{"formula": "HfMo₂CrN₄", "sg": "#156", "xc": "v2-sregTM", "magnetization M [μ_B/atom]": 0.31}
{"formula": "CoNi₃Ge₂", "sg": "#156", "case": "using the PtNi₃Ge₂ cell parameters", "xc": "optPBE-vdW", "magnetization M [μ_B/atom]": 0.03}
{"formula": "FePt₄Pd", "sg": "#123", "case": "120° spin spiral", "xc": "LDA", "magnetization M [μ_B/atom]": 0.00}
{"formula": "Fe₃Co₂Al₃", "sg": "#160", "case": "P = 3 GPa", "xc": "r2SCAN", "remark": "doubtful", "magnetization M [μ_B/atom]": 0.52}
{"formula": "Co₇Ag", "sg": "#225", "case": "using the Rh₇Ag cell parameters", "xc": "BEEF-vdW", "magnetization M [μ_B/atom]": 1.56}
{"formula": "VO₂ (vanadium(IV) oxide)", "sg": "#12", "xc": "r2SCAN", "magnetization M [μ_B/atom]": 0.33}
{"formula": "Cr5Fe3", "sg": "Cmmm", "xc": "LDA", "magnetization M [μ_B/atom]": 0.00}
{"formula": "layered LiNiO2", "sg": "R-3m", "case": "at 4 GPa", "xc": "r2SCAN", "magnetization M [μ_B/atom]": 0.25}
{"formula": "IrCo₅", "sg": "#189", "xc": "LDA", "magnetization M [μ_B/atom]": 1.09}
{"formula": "CuS₂O₇", "sg": "#2", "case": "using the CdS₂O₇ cell parameters", "xc": "AM05", "remark": "doubtful: a missing or small moment may come from starting with too little spin, or none", "magnetization M [μ_B/atom]": 0.00}
{"formula": "Mn₆GaGe", "sg": "#123", "case": "-1% isotropic strain within the (100) plane", "xc": "r2SCAN", "magnetization M [μ_B/atom]": 0.42}
{"formula": "KRhF₆", "sg": "#148", "xc": "LDA", "magnetization M [μ_B/atom]": 0.25}
{"formula": "Mn₄FePtNi₄", "sg": "#99", "case": "-0.8% isotropic strain within the (001) plane", "xc": "r2SCAN", "magnetization M [μ_B/atom]": 2.17}
{"formula": "BaFe₄O₇", "sg": "#176", "case": "+0.75% strain applied along the [1-100] axis", "xc": "HSE06", "remark": "not the ground state", "magnetization M [μ_B/atom]": 1.67}
{"formula": "YRu₂Li₃", "sg": "#191", "xc": "r2SCAN", "magnetization M [μ_B/atom]": 0.19}
{"formula": "Sc₃Ti₃FeBiSb", "sg": "#190", "xc": "r2SCAN", "magnetization M [μ_B/atom]": 0.34}